[hybrid DFT (HSE06)] Ta2V2CN3 [No. 156]: density of states within about 0.2 eV of the Fermi level = 0.417 states/eV per atom